1. initially clean w-ZnO(10-10) after exchanging 3.0 O per nm² for 2 F each, 1.34 nm^2 surface supercell: r2SCAN+rVV10 mean Bader charge of added F bonded to 3 Zn -0.78 e, mean F-Zn bond length for added F bonded to 3 Zn 2.034 Å
2. gas-phase reaction TiCl3(OCH2CF3)⁻ → TiCl3⁻ + OCH2CF3: ωB97M-V//ωB97X-D3(BJ) (remark: not checked against measurements) dissociation energy (T = 0 K) 4.44 eV